When a free-standing ZrO₂ slab (parent phase: monoclinic P21/c, orientation: (111), cation layers: 5) (1 HCl adsorbed on each surface per 49 Å² cell) is calculated with one-shot HSE06 on r²SCAN+rVV10 orbitals and geometries (remark: this method missed its lab check; sensitive to the arrangement of H; the k-mesh can miss a band edge), the IE from the bulk valence band edge (two-face mean) is 8.80 eV.